First-principles data

1. orthorhombic In3Ir (space group Cmcm, orthorhombic): DFT-PBEsol (remark: without LO-TO splitting) highest zone-center phonon 171 cm⁻¹
2. cubic GaZnPdRu (space group F-43m, cubic): DFT-PBEsol (remark: without LO-TO splitting) highest zone-center phonon 215 cm⁻¹
3. trigonal SnCaTeO6 (space group P312, trigonal): DFT-PBEsol (remark: without LO-TO splitting) highest zone-center phonon 661 cm⁻¹
4. rhombohedral Sn2Ni3Au2 (space group R-3m, rhombohedral): MACE-MPA-0 (machine-learned potential) (remark: without LO-TO splitting) highest zone-center phonon 208 cm⁻¹